First-principles data

Q: What does PET-OMat-S (machine-learned potential) give for SrRu2GeAs in I4mm?
A: The bulk modulus B is 76 GPa.

Task: estimate the PET-OMAD-S (machine-learned potential) result for Se4 Sn3 in C2/m.
Answer: bulk modulus B 40 GPa